Calculated properties

A surface Al atom (bonded to 4 O, and to C of the adsorbate; 0.9 Å below the adsorbate-free surface's top heavy atom) beside reacted AlMe3 (split into C2H6Al (on Al and O) and CH3 (on Al)) on Al2O3 (amorphous, bare surface) (surface concentration Γ = 0.90 nm⁻²) was studied in HSE06 ΔSCF on r2SCAN+rVV10 geometries (remark: its lab check passed, but had no case like this; one small patch, and a learned potential made the glass; other products may be lower), where its core-level Al 2p3/2 binding-energy shift (relative to the substrate's own line) equals -0.40 eV.
Within r2SCAN ΔSCF on r2SCAN+rVV10 geometries, a surface Al atom (bonded to 6 Ni and 2 Al, and to N of the adsorbate; 0.3 Å above the adsorbate-free surface's top heavy atom) beside intact adsorbed NMe3 on clean NiAl(110) slab (surface concentration Γ = 1.08 nm⁻²) (remark: its lab check passed, but had no case like this) is found to have a core-level Al 2p3/2 binding-energy shift (relative to the substrate's own line) of 0.29 eV, an initial-state part of the Al 2p3/2 shift (relative to the substrate's own line) of 0.46 eV and a final-state (screening) part of the Al 2p3/2 shift (relative to the substrate's own line) of -0.17 eV.
Within PBEsol ΔSCF on r2SCAN+rVV10 geometries, an Al atom (bonded to H and N, and to 2 Ru of the surface) of intact adsorbed AlH3(NMe3) on clean RuAl(110) slab (surface concentration Γ = 1.00 nm⁻²) (remark: not checked against measurements; partly dissociated, with a bond stretched by over 18%) is found to have a core-level Al 2p3/2 binding-energy shift (relative to Al bonded to 3 H and N in gaseous AlH3(NMe3), after adding the adsorbate-free surface's work function) of -0.91 eV.
Within r2SCAN ΔSCF on r2SCAN+rVV10 geometries, a surface Al atom (bonded to 3 N, and to Cl of the adsorbate; 0.1 Å below the adsorbate-free surface's top heavy atom) beside reacted SiCl4 (split into Cl3Si (on Al and N) and Cl (on Al)) on clean AlN(10-10) slab (surface concentration Γ = 1.08 nm⁻²) (remark: its lab check passed, but had no case like this; other products may be lower) is found to have a core-level Al 2p3/2 binding-energy shift (relative to the substrate's own line) of 0.44 eV, an initial-state part of the Al 2p3/2 shift (relative to the substrate's own line) of 0.29 eV and a final-state (screening) part of the Al 2p3/2 shift (relative to the substrate's own line) of 0.15 eV.
An Al atom (in C2H6Al; bonded to 2 C, and to O of the surface) of reacted AlMe3 (split into C2H6Al (on O) and CH3 (on Si)) on amorphous SiO2 with 4.1 Si-CH3 per nm² (coverage 0.69 per nm²) was studied in r2SCAN ΔSCF on r2SCAN+rVV10 geometries (remark: not checked against measurements; one small patch, and a learned potential made the glass; other products may be lower), where its core-level Al 2p3/2 binding-energy shift (relative to Al bonded to 3 C in gaseous AlMe3) equals -0.11 eV, its initial-state part of the Al 2p3/2 shift (relative to Al bonded to 3 C in gaseous AlMe3) equals 0.56 eV and its final-state (screening) part of the Al 2p3/2 shift (relative to Al bonded to 3 C in gaseous AlMe3) equals -0.67 eV.